Simulation summary

Task: estimate the vdW-DF3-opt2 result for AuHg₄ [I4/mmm].
Answer: calculated band gap 0.00 eV